optB88-vdW//rev-vdW-DF2 run on the reaction CH3OH* → CH2OH* + H* on Mo(110) precovered with 10.7 F per nm², 1.12 nm² cell (remark: not checked against measurements; the layer rearranges into a lower form than its reference; the layer rearranges into a higher form than its reference, and a lower one may exist; the layer has a lower arrangement that the search missed) finished: reaction energy (each species adsorbed separately) = 0.09 eV
optB88-vdW//rev-vdW-DF2 run on splitting of surface-bound SiOC(CH3)(CHC(CH3)(O)) into surface-bound acac and one Si adatom on the (0001) face of Ru, acac: acetylacetonate (remark: not checked against measurements) finished: reaction energy (each species adsorbed separately) = -0.09 eV
r2SCAN+rVV10//rev-vdW-DF2 run on dissociation of adsorbed CHC(O)CHC(C)O into adsorbed CC(O)CHC(C)O and H on Rh(211) (remark: not checked against measurements; the slab's lower magnetic state isn't used) finished: reaction energy (each species adsorbed separately) = -0.66 eV
HSE06-D3(BJ)//r2SCAN+rVV10 run on a-SiO2 with an OH site density of 4.1 sites/nm², reaction [C4H9O3P]H* + MoF6 → [C4H9O3P]MoF5* + HF at a full inhibitor layer of butylphosphonic acid (bound by BuPO3H2 + OH* → PC4H10O3* + H2O; 3.4 per nm²), 1.45 nm² surface unit cell (remark: not checked against measurements; one patch of a glass that a learned potential made; the slab has a lower form) finished: reaction energy (from the separated reactants to the separated products) = 0.36 eV
optB88-vdW//rev-vdW-DF2 run on dissociation of adsorbed CH2C(O)CHN(CH2)CH2O into adsorbed CH2N(CH2)CHC(CH2)O and O on Cu(111) (remark: not checked against measurements) finished: reaction energy (each species adsorbed separately) = 0.51 eV
RPBE//rev-vdW-DF2 run on reaction Mo(CH3NCH2)(N(CH3)2)* → Mo(N(CH3)2)* + CH3NCH2* on Si-terminated Mo3Si(110) (remark: this method puts whole depositions too far uphill) finished: reaction energy (each species adsorbed separately) = 0.55 eV
rev-vdW-DF2 run on reaction cod* + O* → cyclo[CCH2CH2CHCHCH2CH2CH]* + OH* on Ir(211), cod: 1,5-cyclooctadiene (remark: not checked against measurements) finished: reaction energy (each species adsorbed separately) = -0.13 eV
optB88-vdW//r2SCAN+rVV10 run on bare WC(0001), ending in W, reaction HfCl4 → HfCl3* + Cl*, 0.88 nm² surface unit cell (remark: not checked against measurements) finished: reaction energy (from the separated reactants to the adsorbed products) = -2.45 eV
rev-vdW-DF2//r2SCAN+rVV10 run on W(110) with 8.0 F/nm² on the terrace, etch step *WOF + *F → WOF2(g) (the W is an adatom, and takes F from the terrace), surface unit cell of 1.13 nm² (remark: not checked against measurements) finished: reaction energy (to the adsorbed product in its lowest form found) = 0.08 eV